1. third transition state in the aqueous cleavage of the Si-O bond of Si(CH2CH2CF3)(OH)2-OSiH3 (a cluster model of a low-k film or a silane's monolayer) by HF, 3 further explicit waters, etchant at 1 mol/L, associative path; at this point: Si-O breaks: ωB97M-V/SMD//B3LYP-D4 Si-O Wiberg bond order (bond to the leaving group) 0.17, intrinsic atomic orbital charge on the central Si 1.87 e, intrinsic atomic orbital charge on the leaving O -0.88 e
2. elemental ruthenium (P6$_3$/mmc), (0001) cleavage with Os replacing Ru atoms at the fracture plane, 3.95 Os atoms/nm² (1 per 4 primitive surface cells), charge-neutral supercell, cleaved between atomic layers 2.13 Å apart: r2SCAN meta-GGA (remark: this method missed its lab check) change in the relaxed work of separation per Os atom (its segregation energy from the crystal to the new surface, negative if it embrittles) 0.13 eV, relative change in the relaxed work of separation (from the pure crystal's) 1.5 %
3. cubic boron nitride, N vacancy adjacent to a H interstitial (V$_{\mathrm{N}}$–H$_{\mathrm{i}}$), charge +1, spin 1/2, about C3v symmetry, nucleus: N with 4 B at 1.49 to 1.58 Å, 2.98 Å from the atom with the most spin, mean of 3 alike: HSE06 hybrid DFT isotropic ¹⁴N hyperfine coupling a 2.38 MHz, axial ¹⁴N hyperfine coupling b (A∥ = a + 2b) 1.23 MHz, quadrupole coupling eQVzz/h of ¹⁴N -0.33 MHz, field-gradient asymmetry η 0.80, net spin on the atom (in its Voronoi cell) 0.022 electrons, net s spin on the atom (in its PAW sphere) 0.001 electrons
4. single Ag adatom at a close-packed step of Ta(110): transition-state theory on PBEsol (remark: the same calculation in r2SCAN+rVV10 missed its lab check on barriers; the search for paths was incomplete) rate per path of hopping along the step's foot (25 °C) 1.3e+07 s⁻¹, rate per path of hopping along the step's foot (100 °C) 1.3e+08 s⁻¹, rate per path of hopping along the step's foot (250 °C) 2e+09 s⁻¹, rate per path of hopping along the step's foot (400 °C) 8.9e+09 s⁻¹